Calculated properties

1. pristine Ru(0001), surface Ru atom (bonded to 9 Ru, and to C and Si of the adsorbate; 0.1 Å above the adsorbate-free surface's top heavy atom) beside reacted SiMe3Cl (split into C3H9Si (on Ru) and Cl (on Ru)), coverage 0.99 per nm²: r²SCAN ΔSCF on r²SCAN+rVV10 geometries (remark: its lab check passed, but had no case like this; other products may be lower) Ru 3d5/2 BE (vs. E$_{F}$, one-point calibration to experiment) 279.73 eV, ruthenium 3d5/2 core-electron binding energy shift (ΔCEBE) from the same level in the substrate -0.27 eV, Ru 3d5/2 BE shift from the substrate line (initial-state part only) -0.22 eV, Ru 3d5/2 final-state shift vs. the substrate line -0.05 eV
2. bare RuAl(110), surface Ru atom (bonded to 6 Al and 4 Ru, and to C of the adsorbate; 0.1 Å above the adsorbate-free surface's top heavy atom; one of 2 alike) beside reacted ZnMe2 (split into CH3Zn (on Ru) and CH3 (on Al and Ru)), coverage 1.00 per nm²: RPBE ΔSCF on r²SCAN+rVV10 geometries (remark: its lab check passed, but had no case like this; its calibration, in a metal, may not carry over; other products may be lower) Ru 3d5/2 BE (vs. E$_{F}$, one-point calibration to experiment) 278.79 eV
3. Si(100)-(2×1) with every dimer capped by one OH and one H, the OH groups aligned on one side of the row, Ru atom (in O3Ru; bonded to 3 O, and to Si of the surface) of reacted RuO4 (split into O2Ru (on Si) and 2 × O (on Si)), coverage 0.85 per nm²: r²SCAN ΔSCF on r²SCAN+rVV10 geometries (remark: its lab check passed, but had no case like this; its calibration, in a metal, may not carry over; other products may be lower; less sure, as electrons probably drifted into a level that the hole pulls down; less sure for a transition metal in a compound) Ru 3d5/2 core-level binding energy (CLBE, from the surface's pre-adsorption vacuum level, aligned to one measured peak) 283.82 eV